DFT results

PBEsol+D3(BJ) gives AsI₃ (space group R-3, rhombohedral) ([1-100] axis strained uniaxially by -1.6%) an effective mass of electrons of 0.66 m0. DFT-PBEsol gives SiO₂ (space group Ama2, orthorhombic) ((100) in-plane biaxial strain of +2%) an effective mass of electrons of 0.57 m0. When SiO2 (amorphous) is measured, the electron mass is 0.5 m_e (film, tunnelling effective mass, thermally grown thin oxide, Fowler-Nordheim tunnelling). GLLB-SC gives Li₂PbHfSe₄ (space group Pmm2, orthorhombic) (at 1 GPa) (remark: doubtful) an effective mass of electrons of 0.50 m0. DFT-PBEsol gives α-LiGaO₂ ([11-20] axis strained uniaxially by +2.4%) an effective mass of electrons of 0.39 m0. DFT-PBEsol gives LuNbO₄ (space group Cmmm, orthorhombic) an effective mass of electrons of 0.81 m0. PW91 gives CsI (space group Fm-3m) an effective mass of electrons of 0.34 m0. Measurements on CsI (CsCl type, Pm-3m) find an electron mass of 0.42 m_e (band mass, not polaron mass). DFT-r2SCAN gives In₅Al₃N₈ (space group C2/m, monoclinic) ((010) in-plane biaxial strain of +1%) an effective mass of electrons of 0.16 m0. DFT-PBEsol gives WMo₃O₁₂ (space group Pm, monoclinic) an effective mass of electrons of 0.92 m0. DFT-PBEsol gives PbSnSTe (space group R3m, rhombohedral) (remark: doubtful: the gap is so narrow that the bands may be inverted) an effective mass of electrons of 0.12 m0. DFT-PBE gives Ta₂O₅ (space group Pmmn, orthorhombic) ((100) in-plane biaxial strain of -1.5%) an effective mass of electrons of 0.42 m0. optB88-vdW predicts that WMo3Te8 (space group Pmm2) (remark: doubtful) has an effective mass of electrons of 0.49 m0. DFT-PBE predicts that Mg₂SnS₃ (space group Immm, orthorhombic) has an effective mass of electrons of 0.39 m0.